Calculated properties

r2SCAN meta-GGA predicts that an O atom (bonded to 3 In and 1 Ga; 2.49 Å from the defect) at interstitial H (charge +1; as a hydroxyl; nearest metals In at 2.4 Å, In at 2.5 Å, Ga at 2.6 Å, In at 2.8 Å and In at 3.0 Å) in amorphous oxide with a metal composition of In:Ga:Zn = 2:1:1 (remark: not checked against measurements; a learned potential made the glass; without the cell's charged background, about 0.2 eV higher per unit of positive charge; with the core hole its sign may differ) has an initial-state O 1s binding energy relative to the average for oxygen in the defect-free film of 0.30 eV and an O 1s binding energy shift in the initial-state approximation, relative to the same atom without the defect of 0.10 eV.
r2SCAN meta-GGA gives an O atom (bonded to 2 In, 1 Ga and 1 Zn; 3.75 Å from the defect) at interstitial H (charge +1; as a hydroxyl; nearest metals Ga at 2.4 Å, In at 2.6 Å, In at 2.6 Å, Zn at 2.7 Å and Zn at 2.9 Å) in amorphous In-Ga-Zn oxide (In:Ga:Zn = 1:3:6) (remark: not checked against measurements; a learned potential made the glass; without the cell's charged background, about 0.2 eV higher per unit of positive charge; with the core hole its sign may differ) an initial-state O 1s binding energy relative to the average for oxygen in the defect-free film of 0.12 eV and an O 1s binding energy shift in the initial-state approximation, relative to the same atom without the defect of 0.07 eV.
r2SCAN meta-GGA gives an O atom (bonded to 3 In and 1 Zn; 3.33 Å from the defect) at an O vacancy holding one H (charge -1; as H on metal; the missing O was bonded to 2 In and 2 Ga; nearest metals Ga at 1.8 Å, Ga at 2.3 Å, In at 2.5 Å, Zn at 3.4 Å and In at 3.5 Å) in amorphous InGaZnO4 quenched at 270 K/ps (remark: not checked against measurements; a learned potential made the glass; the structure isn't a minimum in HSE06; it may ionize in a larger cell; metals trap two of the electrons, and in HSE06 such forms are almost never as stable as charge +1; includes a lasting rearrangement of the glass; without the cell's charged background, about 0.2 eV higher per unit of positive charge; with the core hole its sign may differ) an initial-state O 1s binding energy relative to the average for oxygen in the defect-free film of 0.30 eV and an O 1s binding energy shift in the initial-state approximation, relative to the same atom without the defect of 0.01 eV.
r2SCAN meta-GGA predicts that an O atom (bonded to 1 In, 1 Ga and 2 Zn; 2.83 Å from the defect) at an O vacancy (charge +2; the missing O was bonded to 4 In; nearest metals In at 2.3 Å, In at 2.3 Å, In at 2.6 Å, In at 2.6 Å and In at 3.3 Å) in amorphous oxide with a metal composition of In:Ga:Zn = 4:2:3 (remark: not checked against measurements; a learned potential made the glass; without the cell's charged background, about 0.2 eV higher per unit of positive charge; with the core hole its sign may differ) has an initial-state O 1s binding energy relative to the average for oxygen in the defect-free film of 0.17 eV and an O 1s binding energy shift in the initial-state approximation, relative to the same atom without the defect of 0.34 eV.